With DFT (LDA), we obtain for a chromium atom occupying an iron lattice site in MnFePtNi [P4mm, #99] (substitution level 1/8) a lattice parameter a of 2.606 Å, a c-axis length of 6.994 Å, an average bond length at the dopant site (12 nearest neighbors) of 2.539 Å and a relative change in mean atomic volume of 0.130 %.

With GFN1-xTB (tight binding), we obtain for a neutral interstitial oxygen atom in SnSi5N8 [R-3m, #166] (supercell of 28 atoms) a calculated widest gap in the density of states around EF of 1.626 eV and a calculated occupied-unoccupied gap of 1.626 eV.

Calculations on HgReO3 [Pm-3m] with optB88-vdW yield a DOS near EF (about ±0.4 eV) of 0.574 states/eV per atom.

Calculations on a sheet of BiVS2Se2 [Pm] (1 layer) with PBE+D3(BJ) yield a work function φ of 5.5 eV.